DFT results

RPBE on r2SCAN geometries predicts that vacancy-assisted Co migration in hexagonal TaB2 [P6/mmm] (on Ta's site, paired with a vacancy of Ta) (remark: not checked against measurements; an upper bound; activation energies built on it missed their lab check) has an Em in the (001) plane of 4.42 eV, an upper bound on the 3D migration barrier of 6.55 eV and an E_saddle,max (solute hops) − E_min (solute–vacancy pair) of 1.07 eV.

optB86b-vdW on r2SCAN geometries predicts that Ti migration by the vacancy mechanism in ZrN [Fm-3m] (on Zr's site, paired with a vacancy of Zr) (remark: not checked against measurements; activation energies built on it missed their lab check) has a 3D migration barrier of 4.03 eV and an E_saddle,max (solute hops) − E_min (solute–vacancy pair) of 3.51 eV.

RPBE on r2SCAN geometries predicts that Pd hopping between interstitial positions in cubic TiN [Fm-3m] (remark: not checked against measurements) has a 3D migration barrier of 0.53 eV and an E_sol of Pd at the highest saddle point (μ_Pd = E_bulk) of 10.10 eV.

HSE06 on r2SCAN geometries gives vacancy-assisted Al migration in hexagonal Ti3SiC2 [P63/mmc] (on Si's site, paired with a vacancy of Si) (remark: not checked against measurements; a hybrid on so coarse a k-mesh is unreliable in a metal; activation energies built on it missed their lab check) an Em in the (001) plane of 1.06 eV and an E_saddle,max (solute hops) − E_min (solute–vacancy pair) of 1.06 eV.